First-principles data

With r2SCAN meta-GGA, we obtain for Nb2TaVW2 (Cmmm) a cell volume per atom of 16.4 Å³ per atom.
With DFT (PBEsol), we obtain for KSrMg4 (F-43m) a cell volume per atom of 31.5 Å³ per atom.
With DFT (PBEsol), we obtain for In5NP4 (R3m) a cell volume per atom of 23.3 Å³ per atom.
With BEEF-vdW, we obtain for WMnFeAl (F-43m) (+1% biaxial strain in the (001) plane) a cell volume per atom of 12.8 Å³ per atom.
Calculations on InGa3PAs3 (R3m) with GFN1-xTB (tight binding) yield a cell volume per atom of 23.9 Å³ per atom.
With DFT (PBEsol), we obtain for NNi3Sn (Pm-3m) (biaxial ε∥ = -1.5%, (111) plane) a cell volume per atom of 11.3 Å³ per atom.
With DFT-LDA, we obtain for InGaSeTe (P3m1) (-1.5% biaxial strain in the (0001) plane) a cell volume per atom of 27.7 Å³ per atom.
With r2SCAN+SOC, we obtain for Ba2NbO6Zr (Fm-3m) a cell volume per atom of 14.3 Å³ per atom.
With DFT-LDA, we obtain for ordered Ga0.75Al0.25Sb (Amm2) (under uniaxial strain of +2.4% in the [001] direction) a cell volume per atom of 28.2 Å³ per atom.
Calculations on ordered Ga0.8Al0.2N (I-4m2) (at 4 gigapascals) with DFT (PBEsol) yield a cell volume per atom of 11.0 Å³ per atom.
With DFT (PBEsol), we obtain for Mo3N4Nb (I4/mmm) a cell volume per atom of 10.0 Å³ per atom.
With DFT (PBEsol), we obtain for MgLaCuP2 (Cm) a cell volume per atom of 20.0 Å³ per atom.